DFT results

Calculations on Hg3S2Te (P63mc) with DFT (PBEsol) yield a Voigt–Reuss–Hill shear modulus of 12.91 GPa, a modulus of elasticity (Hill average) of 35.69 GPa, a stiffness matrix element C11 of 68.13 GPa, a stiffness matrix element C12 of 44.27 GPa, a stiffness matrix element C13 of 37.10 GPa and a stiffness matrix element C33 of 83.75 GPa.

With r2SCAN meta-GGA, we obtain for SnRb2Br2I2 (I4/mmm, No. 139) a calculated density of 3.780 g/cc, a mean nearest-neighbour distance of 3.186 Å, a unit-cell parameter a of 5.765 Å, a lattice constant c of 18.59 Å and a mean bond length between the Sn site and its 6 nearest neighbours of 2.974 Å.

Calculations on Sr3WO6 (C2/m) (+1% biaxial strain in the (010) plane) with r2SCAN meta-GGA yield a directional harmonic mean hole mass ⟨1/m_h*⟩⁻¹ of 2.438 m0, an energy difference ΔE with respect to the unstrained lattice of 1.831 meV atom⁻¹ and an average in-plane stress (tensile positive) of 2.127 GPa.

Calculations on Zn2SbTi3O8 (R-3m, No. 166) with r2SCAN meta-GGA yield a unit-cell parameter a of 5.858 Å, a lattice constant c of 16.25 Å, a calculated density of 5.407 g/cc, a mean nearest-neighbour distance of 2.029 Å, a shortest bond length from Sb to its first coordination sphere of 2.243 Å and a longest Sb–neighbour distance in the first coordination sphere of 2.243 Å.

With HSE06 hybrid DFT, we obtain for K4CuAgSbBi (Cm, No. 8) (uniaxially strained by +1.5% along [001]) a calculated band gap E_g of 1.52 eV.

Calculations on C6Al2Cl10N2S4 (P-1) (at 0.5 GPa) with r2SCAN+D3(BJ) yield a longest N–neighbour distance in the first coordination sphere of 1.339 Å and a ΔV/V of -3.465 %.

Calculations on CTe2 (Ibam) with rVV10 yield a mean atomic volume of 33.2 A^3/atom.

With PET-OMat-S (machine-learned potential), we obtain for intermetallic MgPd4Zn2Ga (Amm2, No. 38) a compression modulus of 127 GPa.

With DFT (PBEsol), we obtain for intermetallic WNb (Cmme, No. 67) a DOS near E_F (about ±0.2 eV) of 0.640 states/eV per atom and an average Fermi velocity of 6.264 10⁵ m/s.

With MS1, we obtain for Mn (Fm-3m, No. 225) (at p = 10 GPa) a DOS near E_F (about ±0.2 eV) of 1.079 states/eV per atom, an average Fermi velocity of 4.789 10⁵ m/s and an enthalpy relative to the P63/mmc phase of -3.96 meV atom⁻¹.

Calculations on intermetallic La3Au2 (I4/mmm, No. 139) with DFT-LDA yield a DOS near E_F (about ±0.2 eV) of 0.946 states/eV per atom.

Calculations on InAl2Ga2Sb5 (indium aluminum gallium antimonide) (P1, No. 1) with HSE06 hybrid DFT yield a calculated band gap E_g of 1.13 eV.